At the r2SCAN+rVV10 level, Si substituting for P in NaInP (C2/m) (1 in 12) (remark: doubtful) shows a substitution energy of 1.7 eV.